Simulation summary

## (111)-oriented copper with 4.6 × 10¹⁴ fluorine atoms/cm² added to its bare surface, recoil ejection of F from the surface, momentum imparted along the outward normal to the topmost atom, F, held to the surface by 3 F-Cu bonds, 0.66 nm² surface cell at 0 K
r2SCAN+rVV10 on r2SCAN geometries results
remark: the same calculation in r2SCAN missed its lab check on differences between elements' cohesive energies
frozen-atom removal energy (to take neutral F far away with every atom frozen): 4.12 eV

## initially clean asymmetric-dimer Si(100)-p(2×2) with Cl added to a coverage of 8.5 × 10¹⁴ atoms/cm², recoil ejection of SiCl3 from the surface, surface-normal impulse toward the vacuum on all of SiCl3, linked to the slab by 1 Si–Si bond, its Si located 1.35 Å below the uppermost atom, 1.18 nm² cell at 0 K
RPBE on r2SCAN geometries results
remark: the same calculation in r2SCAN missed its lab check on differences between elements' cohesive energies
frozen-atom removal energy (to take neutral SiCl3 far away with every atom frozen): 1.91 eV